{"compound": "In(101) on top of Lu(10-10)", "method": "r²SCAN+rVV10", "work of interfacial separation [J/m^2]": 2.29, "d_min (film–substrate) [angstrom]": 3.11, "contact potential difference V_CPD [eV]": 0.322}
{"compound": "Ti3SiC2(10-12) on top of TiN(100)", "method": "r²SCAN+rVV10", "work of interfacial separation [J/m^2]": 2.08, "d_min (film–substrate) [angstrom]": 1.89, "contact potential difference V_CPD [eV]": 1.87}
{"compound": "P63/mmc AgCoO2(0001) on F-43m BN(111)B", "method": "r²SCAN+rVV10", "work of interfacial separation [J/m^2]": 1.27, "d_min (film–substrate) [angstrom]": 2.05, "interface dipole potential [eV]": -0.622}
{"compound": "HfSeS on BiOBr", "method": "r²SCAN+rVV10 with HSE06 band edges", "remark": "this method failed a lab check: barrier for holes", "valence-band edge of the bottom layer above that of the top layer [eV]": -1.77}
{"compound": "Au(100) on top of SnO(001)", "method": "r²SCAN+rVV10", "d_min (film–substrate) [angstrom]": 2.58, "interface dipole potential [eV]": 1.23}
{"compound": "Fm-3m Pd(110) on R-3m NaInSe2(10-14)", "method": "r²SCAN+rVV10", "remark": "this method failed a lab check: work of separation", "work of interfacial separation [J/m^2]": 1.85}
{"compound": "Co(10-10)/monolayer SnSe2 junction", "method": "r²SCAN+rVV10 with HSE06 band edges", "remark": "the sheet didn't stay whole; this method failed a lab check: a barrier's change between two contacts, against spectra", "barrier height Φ_Bn [eV]": 0.427, "barrier height Φ_Bp [eV]": 1.01}
{"compound": "TlBr(110) deposited on CuInS2(110)", "method": "r²SCAN+rVV10 with HSE06 band edges", "valence-band edge of the film above that of the substrate [eV]": -0.801, "conduction-band edge of the film above that of the substrate [eV]": -0.139}